rhodium silicide deposited on beryllium telluride (110) / r²SCAN with HSE06 band edges (remark: this method failed a lab check: a barrier's change between two contacts on one III–V crystal; this method failed a lab check: a barrier's change between two nitrides or other such compounds on Si or Ge) / n-type Schottky barrier height: 1.85 eV / p-type Schottky barrier height: 0.555 eV
scandium diboride (0001) on hexagonal gallium nitride (10-10), fit 2 / r²SCAN+rVV10 with HSE06 band edges (remark: this method failed a lab check: a barrier's change between two metals on one substrate) / n-type Schottky barrier height: 0.602 eV / p-type Schottky barrier height: 2.60 eV
molybdenum deposited on gallium phosphide (001) / r²SCAN with HSE06 band edges (remark: this method failed a lab check: a barrier's change between two contacts on one III–V crystal; this method failed a lab check: a barrier's change between two nitrides or other such compounds on Si or Ge) / n-type Schottky barrier height: 1.22 eV / p-type Schottky barrier height: 1.01 eV; vs expt.: Mo on GaP: Schottky barrier for electrons = 1.13 eV (300 K, n-type, chemically etched surface)
PdCoO2(0001) on potassium telluride (110), fit 3 / r²SCAN+rVV10 with HSE06 band edges (remark: this method failed a lab check: a barrier's change between two metals on one substrate) / n-type Schottky barrier height: 1.99 eV / p-type Schottky barrier height: 0.796 eV
hafnium(10-10) on boron subphosphide (10-11) / r²SCAN+rVV10 with HSE06 band edges (remark: this method failed a lab check: a barrier's change between two metals on one substrate) / n-type Schottky barrier height: 0.866 eV / p-type Schottky barrier height: 2.34 eV
SmRh(110) on boron arsenide (110) / r²SCAN+rVV10 with HSE06 band edges (remark: this method failed a lab check: a barrier's change between two metals on one substrate; 4f levels left out) / n-type Schottky barrier height: 0.931 eV / p-type Schottky barrier height: 0.824 eV
MgAg(100) on calcium sulfide (100) / r²SCAN+rVV10 with HSE06 band edges (remark: this method failed a lab check: a barrier's change between two metals on one substrate) / n-type Schottky barrier height: 0.973 eV / p-type Schottky barrier height: 2.42 eV
cobalt monosilicide deposited on gallium phosphide (001) / r²SCAN with HSE06 band edges (remark: this method failed a lab check: a barrier's change between two contacts on one III–V crystal; this method failed a lab check: a barrier's change between two nitrides or other such compounds on Si or Ge) / n-type Schottky barrier height: 1.25 eV / p-type Schottky barrier height: 0.987 eV
Pm-3m TbMg(100) on Fm-3m CdF2(111), fit 3 / r²SCAN+rVV10 with HSE06 band edges (remark: this method failed a lab check: a barrier's change between two metals on one substrate; 4f levels left out) / n-type Schottky barrier height: 0.0124 eV / p-type Schottky barrier height: 5.21 eV
platinum(111) on silver sulfate (001) / r²SCAN+rVV10 with HSE06 band edges (remark: this method failed a lab check: a barrier's change between two metals on one substrate) / n-type Schottky barrier height: 1.78 eV / p-type Schottky barrier height: 1.38 eV
Nb3Al2C(110) on tetragonal barium titanate (110) / r²SCAN+rVV10 with HSE06 band edges (remark: this method failed a lab check: a barrier's change between two metals on one substrate) / n-type Schottky barrier height: 0.0480 eV / p-type Schottky barrier height: 3.24 eV
aluminum(110) on tin(IV) fluoride (001), fit 2 / r²SCAN+rVV10 with HSE06 band edges (remark: this method failed a lab check: a barrier's change between two metals on one substrate) / n-type Schottky barrier height: -0.244 eV / p-type Schottky barrier height: 5.79 eV
ErAs on CdSe(000-1) / r²SCAN with HSE06 band edges (remark: this method failed a lab check: a barrier's change between two contacts on one III–V crystal; this method failed a lab check: a barrier's change between two nitrides or other such compounds on Si or Ge; 4f levels left out) / n-type Schottky barrier height: -0.191 eV / p-type Schottky barrier height: 1.61 eV
HoRh(100) on calcium oxide (100), fit 2 / r²SCAN+rVV10 with HSE06 band edges (remark: this method failed a lab check: a barrier's change between two metals on one substrate; 4f levels left out) / n-type Schottky barrier height: 1.82 eV / p-type Schottky barrier height: 3.49 eV
beryllium(10-10) on cubic zinc sulfide (110) / r²SCAN+rVV10 with HSE06 band edges (remark: this method failed a lab check: a barrier's change between two metals on one substrate) / n-type Schottky barrier height: 1.31 eV / p-type Schottky barrier height: 2.10 eV
indium(110) on calcium dialuminate (11-1) / r²SCAN+rVV10 with HSE06 band edges (remark: this method failed a lab check: a barrier's change between two metals on one substrate) / n-type Schottky barrier height: 2.03 eV / p-type Schottky barrier height: 3.85 eV